DFT results

compound; case; method; remark; result
TaRu on AlGaN₂(0001̄); -; r²SCAN; -; interface energy 0.79 J/m²
crystalline Mg₃Zr–amorphous Al₂O₃ interface, interfacial oxygen 7 nm⁻²; -; r²SCAN; "a learned potential made the glass; this method failed its lab check"; effective gate work function φm,eff 3.343 eV
NiSi on InGaAs2(001); -; r2SCAN with HSE06 band edges; "this method failed a lab check: a barrier's change between two contacts on one III–V crystal; this method failed a lab check: a barrier's change between two nitrides or other such compounds on Si or Ge"; "n-SBH 0.08 eV; p-SBH 0.44 eV"
Cs₂S₃(110) with a CuAl₂(110) overlayer; -; r2SCAN+rVV10; this method failed a lab check: work of separation; interfacial work of separation 0.67 J/m²
Ga_Ge substitutional impurity at the Y₃Ge₅(0001)∥Ge(111) interface; 1.2×10¹⁴ atoms/cm²; HSE06; "an idealized interface; the same calculation in r2SCAN failed its lab check"; "total energy with the impurity replacing Ge in the interior of Ge minus that with it at the main interface site 0.61 eV; ΔE (substituting for Ge in Ge atomic layer 3, relative to the main interface site) 0.14 eV; relative energy (Ge site in the 2nd Ge atomic layer vs. main interface site) 0.00 eV"
crystalline HfTl–amorphous Al₂O₃ interface, interfacial oxygen 2 nm⁻²; -; r2SCAN with HSE06 band edges; "a learned potential made the glass; doubtful"; p-SBH 4.362 eV
Ta₃Co–amorphous ZrO₂ interface; -; r²SCAN; a learned potential made the glass; "vacuum WF of the gate electrode with the dielectric removed 4.076 eV; work per unit area to separate the interface without relaxation 3.924 J/m²"
Nb-ended NbB₂(0001)–Rh(111) interface; -; r2SCAN+rVV10; -; interfacial spacing d 2.18 Å
Bi₂Al₄O₉(010) with a hexagonal MoS₂(0001) overlayer; -; r2SCAN+rVV10; -; "interfacial work of separation 0.18 J/m²; shortest interatomic distance across the interface 3.46 Å; dipole-induced potential shift at the interface 0.06 eV"
crystalline Ti₃HfN₄–amorphous HfSiO₄ interface; -; r2SCAN with HSE06 band edges; "a learned potential made the glass; doubtful"; p-SBH 4.937 eV
vertical HfSeS/MoSSe heterostructure of monolayers; -; r2SCAN+rVV10 with HSE06 band edges; this method failed a lab check: barrier for holes; hole barrier from MoSSe into HfSeS 0.537 eV
SnSe(010) [Cmcm]/ScAlN₂(010) [wurtzite (10-10)]; -; r2SCAN+rVV10 with HSE06 band edges; -; "hole barrier from SnSe into ScAlN₂ 1.61 eV; electron barrier from ScAlN₂ into SnSe -2.11 eV"
Al₄C₃(0001)/InSb(111)A; -; r2SCAN+rVV10 with HSE06 band edges; -; "hole barrier from Al₄C₃ into InSb -1.59 eV; electron barrier from InSb into Al₄C₃ 0.47 eV"
La2Ni3 on Ge(110); -; r2SCAN with HSE06 band edges; this method failed its lab check; "n-SBH 0.69 eV; p-SBH -0.03 eV"
Be(0001) on TiO2-ended SrTiO3(001) (cubic perovskite structure); -; r2SCAN+rVV10; -; interfacial spacing d 2.49 Å
Zr-ended CaZrO₃(010)–CuZn(110) interface; -; r2SCAN+rVV10; this method failed a lab check: a work of adhesion's change between two substrates; "interfacial work of separation 1.03 J/m²; interfacial work of adhesion (bounded above by 2γ of the metal) 1.03 J/m²; Young's contact angle 111 degrees"
SiC(110) [F4̄3m]/Ta₂O₅(100); -; r2SCAN+rVV10 with HSE06 band edges; -; "hole barrier from SiC into Ta₂O₅ 2.00 eV; electron barrier from Ta₂O₅ into SiC -0.46 eV"
V2H on α-Ga2O3(0001); -; r²SCAN; -; interface energy -2.05 J/m²
Fm-3m Ir(111) on P-3m1 SrMg2Bi2(0001); -; r2SCAN+rVV10; this method failed a lab check: work of separation; interfacial work of separation 2.24 J/m²
Ge/Si₀.₂₅Ge₀.₇₅(001) heterojunction with an interfacial Ge or Si atom replaced by Se; 1.59×10¹⁴ atoms/cm²; r²SCAN; the alloy is an ordered stand-in; "E(Ge site, bulk Si₀.₂₅Ge₀.₇₅) − E(main interface site) 0.06 eV; E(Si site, bulk Si₀.₂₅Ge₀.₇₅) − E(main interface site) 0.13 eV; energy at the Si site in the sixth atomic layer of Si₀.₂₅Ge₀.₇₅ relative to the main interface site 0.13 eV; energy on the Ge site in the third Si₀.₂₅Ge₀.₇₅ atomic layer relative to the main interface site 0.01 eV; substitutional impurity energy on the germanium site in the second atomic plane of Si₀.₂₅Ge₀.₇₅, referenced to the principal interface site 0.00 eV; energy difference ΔE for Ge-site substitution in the first Si₀.₂₅Ge₀.₇₅ atomic layer, measured from the main interface site 0.09 eV"
Pd(001) on LaInO3(100) (orthorhombic perovskite structure); -; r2SCAN+rVV10 with HSE06 band edges; -; n-SBH 1.92 eV
F-43m ZnS(110) on I-42d CuGaS2(110); -; r2SCAN+rVV10; -; "interfacial work of separation 1.34 J/m²; shortest interatomic distance across the interface 2.27 Å; dipole-induced energy shift at the interface -0.18 eV"
PbHfO₃/BiScO₃ heterojunction, (001) orientation, at the in-plane lattice constant of BaSnO₃; -; a dielectric-dependent hybrid + SOC; -; "hole barrier from PbHfO₃ into BiScO₃ 0.185 eV; calculated Eg(PbHfO₃) 3.327 eV; calculated Eg(BiScO₃) 3.422 eV"
Fm-3m SnF3(100) on Fm-3m PbSe(100); -; r2SCAN+rVV10; -; "interfacial work of separation 0.25 J/m²; shortest interatomic distance across the interface 2.66 Å; dipole-induced potential shift at the interface 0.13 eV"